Simulation summary

crystal  method  result
Cmc21 Cs2Se3(110) on I-42d CuInSe2(101)  r²SCAN+rVV10 with HSE06 band edges  VBO (Cs₂Se₃ − CuInSe₂) -0.125 eV; CBO (Cs₂Se₃ − CuInSe₂) 0.772 eV
CaZn₂P₂(0001)/hexagonal MoTe₂(0001) heterointerface  r²SCAN+rVV10 with HSE06 band edges  VBO (CaZn₂P₂ − MoTe₂) 0.527 eV; CBO (CaZn₂P₂ − MoTe₂) 0.815 eV
InGaP₂(100) [zincblende (110)]/GaP(110) heterointerface  r²SCAN+rVV10 with HSE06 band edges  VBO (InGaP₂ − GaP) 0.207 eV; CBO (InGaP₂ − GaP) -0.225 eV
InSb(110)/CuInSe₂(110) heterointerface  r²SCAN+rVV10 with HSE06 band edges  VBO (InSb − CuInSe₂) 0.620 eV
BaZrN₂(001)/Ge(100) heterointerface  r²SCAN+rVV10 with HSE06 band edges  VBO (BaZrN₂ − Ge) -2.18 eV; CBO (BaZrN₂ − Ge) -0.868 eV
NaNO₃(0001)/GaF₃(0001) heterointerface  r²SCAN+rVV10 with HSE06 band edges  VBO (NaNO₃ − GaF₃) 3.26 eV; CBO (NaNO₃ − GaF₃) 0.631 eV
CuAlS₂(110)/BaF₂(111) heterointerface, coincidence cell 2  r²SCAN+rVV10 with HSE06 band edges  VBO (CuAlS₂ − BaF₂) 4.58 eV; CBO (CuAlS₂ − BaF₂) -1.12 eV
Ba₂ZnN₂(110)/AlSb(110) heterointerface  r²SCAN+rVV10 with HSE06 band edges  VBO (Ba₂ZnN₂ − AlSb) -0.406 eV; CBO (Ba₂ZnN₂ − AlSb) -0.777 eV